First-principles data

rev-vdW-DF2 gives [Al(CH₃CH(CH₂)CH₃)3Cl] adsorbed on the NiAl(110) slab with both Al and Ni in its terminating layer a nearest surface Al distance from adsorbate C of 2.12 Å, a nearest surface Al distance from adsorbate Cl of 2.52 Å, a maximum Al-C bond length within the adsorbate of 2.42 Å, a longest carbon-carbon bond length in the adsorbate of 1.55 Å and an aluminum–chlorine bond length in the adsorbate of 2.27 Å. rev-vdW-DF2 predicts that the cyclo[CH₂CH₂CHCHCH₂CHCHCH] ring on Al-terminated CuAl₂(001) (θ phase) has a nearest surface Al distance from adsorbate C of 2.05 Å and a longest carbon-carbon bond length in the adsorbate of 1.54 Å. rev-vdW-DF2 gives CNH* on Al-terminated RuAl(100) a nearest surface Al distance from adsorbate C of 1.99 Å, a nearest surface Ru distance from adsorbate C of 2.28 Å, a nearest surface Al distance from adsorbate N of 2.00 Å, a carbon–nitrogen bond length in the adsorbate of 1.48 Å and a nitrogen–hydrogen bond length in the adsorbate of 1.03 Å. rev-vdW-DF2 predicts that CCN* on Al-terminated Al₃Ti(110) has a nearest surface Al distance from adsorbate C of 2.01 Å, a nearest surface Ti distance from adsorbate C of 2.32 Å, a nearest surface Al distance from adsorbate N of 1.97 Å, a nearest surface Ti distance from adsorbate N of 2.49 Å, an intra-adsorbate C–C bond length of 1.29 Å and a carbon–nitrogen bond length in the adsorbate of 1.27 Å.